First-principles data

an independent-particle absorption spectrum (r2SCAN+rVV10, shifted to HSE06's gap) predicts that F$_4$S$_3$Sb$_2$Si (space group C2) has a birefringence value (Δn) at λ = 589 nm of 0.303, an index of refraction at 589 nm of 2.16 and a calculated absorption onset relative to the band gap of 0.32 eV.